crystal & symmetry & theory & remark & result & experimental value \\
\hline
CuZrHfSi$_{4}$ & No. 63 & r2SCAN meta-GGA & - & number of 5d electrons per hafnium atom in filled states 3.4; centroid of the occupied Hf 5d PDOS (E$_{F}$ = 0) -3.15 eV; number of 4d electrons per zirconium atom in filled states 3.4; centroid of the occupied Zr 4d PDOS (E$_{F}$ = 0) -2.38 eV; number of 3d electrons per copper atom in filled states 9.7; centroid of the occupied Cu 3d PDOS (E$_{F}$ = 0) -3.68 eV & - \\
HgK$_{6}$Se$_{4}$ & No. 186 & r²SCAN+rVV10 & - & convex hull distance ΔE$_{hull}$ 0.0 meV atom⁻¹; energy of cohesion 2.75 eV atom⁻¹; ρ 3.45 g/cm^3; SOC-corrected formation energy -1.195 eV atom⁻¹ & density = 3.404 g/cm³ (hexagonal, X-ray density, X-ray diffraction) \\
HfMn4In & F-43m & r2SCAN meta-GGA & - & interband ε$_{2}$ at 3 eV 14; interband ε$_{2}$ at 5 eV 8.4 & - \\
Bi$_{2}$ErTl$_{3}$S$_{6}$ & No. 12 & r²SCAN+rVV10 & - & electron DOS effective mass 0.49 m₀; effective density of states in the conduction band at room temperature 8.5e+18 cm^-3; energy separation between the two lowest conduction bands 0.96 eV; m$_{h}$* 0.80 m₀; hole DOS effective mass 0.86 m₀; effective density of states at the valence band edge at room temperature 2e+19 cm^-3 & - \\
NiCaAs & No. 109 & r2SCAN meta-GGA & - & nearest-neighbour bond length d(Ni–As) 2.32 angstrom; nearest-neighbour bond length d(Ca–Ni) 3.05 angstrom & - \\
AgPdSc$_{2}$ & No. 123 & r2SCAN meta-GGA & - & DOS at the Fermi level 0.71 per eV per atom & - \\
RuScSb$_{2}$ & No. 129 & r2SCAN meta-GGA & - & bulk elastic modulus 92 GPa & - \\
SnNbTa$_{3}$ & No. 15 & r2SCAN meta-GGA & - & DOS at the Fermi level 0.76 per eV per atom & - \\
BaNi(CO3)2 & R-3 & r²SCAN+U & - & bulk elastic modulus 86 GPa & - \\
rock-salt calcium monosulfide & No. 225 & HSE06 hybrid DFT & - & calculated E$_{gap}$ 3.41 eV & band gap = 4.4 eV (indirect) \\
CoCu$_{4}$Br$_{6}$F & No. 8 & r²SCAN+U & - & plasma frequency ω$_{p}$ 0.67 eV; v$_{F}$,rms 0.74 ×10⁵ m/s; ρλ 90.0 ×10⁻¹⁶ Ω m²; minimum plasma frequency 0.63 eV; plasma frequency along the direction where it is highest 0.72 eV; resistivity × MFP along the best axis 79.2 ×10⁻¹⁶ Ω m² & - \\
C$_{15}$H$_{12}$N$_{2}$O$_{2}$ & No. 4 & r²SCAN+SOC & - & valence-band spin splitting 0.00 meV; conduction-band spin splitting Δ$_{c}$ 0.00 meV & - \\
AlCa$_{2}$F$_{8}$ & No. 12 & r2SCAN meta-GGA & - & separation of the valence-band edges of the two spin channels 0.05 eV & - \\
YGeSbO$_{5}$ & No. 61 & r2SCAN meta-GGA & - & V$_{zz}$ at the Sb nucleus -34.0 ×10²¹ V/m²; η of the EFG at Sb 0.04; modulus of the antimony nuclear quadrupole coupling e²Qq/h 447 MHz; highest Sb NQR frequency 134 MHz & - \\
GdPrCl$_{3}$ & No. 12 & HSE06 hybrid DFT & 4f levels left out & calculated E$_{gap}$ 1.24 eV & - \\
Au$_{3}$Ag$_{2}$Sb & No. 65 & r2SCAN meta-GGA & - & N(E$_{F}$) including spin-orbit coupling 0.28 per eV per atom & - \\